DFT results

cubic scandium sesquioxide, $\mathrm{Al_{Sc}}$–$\mathrm{F_{O}}$ pair, charge +1, C1 symmetry, atom: the defect's Al, with 5 O and 1 F as neighbours
functional: RPBE at r2SCAN's lattice
ω$_{E}$ (stiffest axis, all other atoms clamped): 407 1/cm

boron nitride in #216, $\mathrm{C_{B}}$–$\mathrm{O_{N}}$ pair, charge -1, Cs symmetry, atom: the defect's C, with 2 N and 1 B as neighbours
functional: PBEsol at r2SCAN's lattice
ω$_{E}$ (stiffest axis, all other atoms clamped): 1024 1/cm

sinoite (disilicon dinitride oxide), $\mathrm{C_{N}}$–$\mathrm{N_{O}}$ pair, charge +2, C1 symmetry, atom: the defect's N, with 1 C and 2 Si as neighbours
functional: r²SCAN
ω$_{E}$ (stiffest axis, all other atoms clamped): 1025 1/cm
single-atom vibrational frequency along the axis of intermediate stiffness with all other atoms frozen: 688 1/cm
ν̃_E (softest axis, all other atoms fixed): 408 1/cm

CuAu-type InGaAs$_{2}$, $\mathrm{Si_{Ga}}$–$\mathrm{V_{As}}$ pair, In and Ga in alternate (001) planes (the real alloy is mostly random), charge 0, Cs symmetry, atom: the defect's Si, with 3 As as neighbours
functional: r²SCAN
ω$_{E}$ (stiffest axis, all other atoms clamped): 265 1/cm
single-atom vibrational frequency along the axis of intermediate stiffness with all other atoms frozen: 256 1/cm
ν̃_E (softest axis, all other atoms fixed): 248 1/cm

beta-gallium sesquioxide in #12, $\mathrm{Li_{Ga}}$–$\mathrm{N_{O}}$ pair, charge +3, at a 4-fold site of Ga and a 3-fold site of O, C1 symmetry, atom: the defect's N, with 2 O, 1 Ga and 1 Li as neighbours
functional: r²SCAN
ω$_{E}$ (stiffest axis, all other atoms clamped): 1115 1/cm
single-atom vibrational frequency along the axis of intermediate stiffness with all other atoms frozen: 1014 1/cm
ν̃_E (softest axis, all other atoms fixed): 342 1/cm

monoclinic HfO2 in P21/c, Ba on Hf's site next to S on O's site, charge +2, at a 3-fold site of O, C1 symmetry, atom: the defect's S, with 2 O, 3 Hf and 1 Ba as neighbours
functional: PBEsol at r2SCAN's lattice
ω$_{E}$ (stiffest axis, all other atoms clamped): 524 1/cm

zinc monoxide, $\mathrm{N_{O}}$–$\mathrm{V_{O}}$ pair, charge +2, Cs symmetry, atom: the defect's N, with 4 Zn as neighbours
functional: r²SCAN
ω$_{E}$ (stiffest axis, all other atoms clamped): 631 1/cm
single-atom vibrational frequency along the axis of intermediate stiffness with all other atoms frozen: 472 1/cm
ν̃_E (softest axis, all other atoms fixed): 423 1/cm

aluminium nitride, $\mathrm{Ga_{Al}}$–$\mathrm{N_{i}}$ pair, charge +1, Cs symmetry, atom: the defect's N, with 1 N, 1 Al and 1 Ga as neighbours
functional: r²SCAN
ω$_{E}$ (stiffest axis, all other atoms clamped): 1118 1/cm
single-atom vibrational frequency along the axis of intermediate stiffness with all other atoms frozen: 608 1/cm
ν̃_E (softest axis, all other atoms fixed): 258 1/cm

hafnium zirconate in #7, $\mathrm{H_{i}}$–$\mathrm{H_{i}}$ pair, polar orthorhombic phase, Hf and Zr in alternate (001) planes, charge -2, C1 symmetry, atom: the defect's H with the longer distance to its nearest Zr, with 2 Zr, 1 Hf, 1 H and 4 O as neighbours
functional: r²SCAN
ω$_{E}$ (stiffest axis, all other atoms clamped): 1566 1/cm
single-atom vibrational frequency along the axis of intermediate stiffness with all other atoms frozen: 1344 1/cm
ν̃_E (softest axis, all other atoms fixed): 988 1/cm

4H-carborundum, $\mathrm{Cl_{C}}$–$\mathrm{Sc_{Si}}$ pair, 4H polytype, charge -1, C1 symmetry, atom: the defect's Cl, with 3 Si and 1 Sc as neighbours
functional: HSE06 at r2SCAN's lattice
ω$_{E}$ (stiffest axis, all other atoms clamped): 358 1/cm

α-quartz silicon(IV) oxide in #154, $\mathrm{Al_{Si}}$–$\mathrm{S_{O}}$ pair, charge +2, C1 symmetry, atom: the defect's Al, with 4 O and 1 Si as neighbours
functional: r²SCAN
ω$_{E}$ (stiffest axis, all other atoms clamped): 657 1/cm
single-atom vibrational frequency along the axis of intermediate stiffness with all other atoms frozen: 530 1/cm
ν̃_E (softest axis, all other atoms fixed): 288 1/cm

bixbyite yttrium sesquioxide, $\mathrm{Si_{Y}}$–$\mathrm{H_{i}}$ pair, charge 0, C3 symmetry, atom: the defect's H, with 1 Si as neighbours
functional: r²SCAN
remark: the structure may be metastable in r2SCAN
ω$_{E}$ (stiffest axis, all other atoms clamped): 2304 1/cm
single-atom vibrational frequency along the axis of intermediate stiffness with all other atoms frozen: 896 1/cm
ν̃_E (softest axis, all other atoms fixed): 891 1/cm

romarchite (tin(II) oxide), $\mathrm{H_{i}}$–$\mathrm{H_{i}}$ pair, charge 0, C4v symmetry, atom: one of the defect's two H, with 1 H as neighbours
functional: r²SCAN
ω$_{E}$ (stiffest axis, all other atoms clamped): 2863 1/cm
single-atom vibrational frequency along the axis of intermediate stiffness with all other atoms frozen: 531 1/cm
ν̃_E (softest axis, all other atoms fixed): 519 1/cm

gallium mononitride, $\mathrm{Li_{Ga}}$–$\mathrm{Mn_{Ga}}$ pair, charge -1, Cs symmetry, atom: the defect's Li, with 4 N as neighbours
functional: r²SCAN
ω$_{E}$ (stiffest axis, all other atoms clamped): 498 1/cm
single-atom vibrational frequency along the axis of intermediate stiffness with all other atoms frozen: 476 1/cm
ν̃_E (softest axis, all other atoms fixed): 391 1/cm

2H-tungsten(IV) sulfide, $\mathrm{V_{W}}$–$\mathrm{H_{i}}$ pair, 2H polytype, at the measured lattice, charge -1, Cs symmetry, atom: the defect's H, with 1 S as neighbours
functional: r²SCAN
remark: the ground state's spin is unsure
ω$_{E}$ (stiffest axis, all other atoms clamped): 2531 1/cm
single-atom vibrational frequency along the axis of intermediate stiffness with all other atoms frozen: 698 1/cm
ν̃_E (softest axis, all other atoms fixed): 674 1/cm

2H-MoS2 in P63/mmc, O on S's site next to Se on S's site, 2H polytype, at the measured lattice, charge 0, C1 symmetry, atom: the defect's O, with 3 Mo as neighbours
functional: r²SCAN
ω$_{E}$ (stiffest axis, all other atoms clamped): 523 1/cm
single-atom vibrational frequency along the axis of intermediate stiffness with all other atoms frozen: 473 1/cm
ν̃_E (softest axis, all other atoms fixed): 463 1/cm